Computed values

With r2SCAN+rVV10+SOC, we obtain for a neutral Ti vacancy (site 1 of 3) in Ti5Pt5Ge2Si3 (space group Imm2) (30-atom cell, from the pure elements) (remark: doubtful: it includes the strain energy of another functional's geometry) an energy of formation of 4.75 eV.

Calculations on a sheet of Mo4Se7S (space group R3m) (1 layer) with r2SCAN+D3(BJ) (remark: doubtful) yield an ionisation energy of 5.53 eV.

With HSE03, we obtain for CaCu4Zn4(101) (space group I4/m) (d_slab = 15.1 Å) a calculated E_gap of 0.00 eV.

Calculations on a neutral Pt vacancy in Ba2Pt6GaGe (space group R-3m) (30-atom cell) with r2SCAN+D3(BJ)-ATM yield a mean density of states in a window of roughly ±0.4 eV centred on EF of 0.351 states/eV per atom.

With DFT-PBEsol, we obtain for the (110) surface of Ti4RuCoCu2 (space group P4mm) (10.8 Å film) a specific surface energy of 2.05 J m-2.

With HSEsol, we obtain for Hf4C2AsSe(11-20) (space group P-6m2) (d_slab = 8.5 Å) a work function of 3.76 eV.

With r2SCAN+SOC, we obtain for P substituting for Te (site 1 of 2) in Zr3SSe3Te2 (space group P3m1) (1 in 8) a mean density of states in a window of roughly ±0.4 eV centred on EF of 0.189 states/eV per atom.

Calculations on SrCaAg(100) (space group I4mm) (d_slab = 7.6 Å) with SevenNet-0 (machine-learned potential) yield a specific surface energy of 0.35 J m-2.